{"formula": "Si4TiZr7", "sg": "Amm2, no. 38", "xc": "TM", "remark": "doubtful: it includes the strain energy of another functional's geometry", "mixing enthalpy with respect to I4/mcm Zr2Si and I4/mcm Ti2Si [meV atom⁻¹]": 19.63}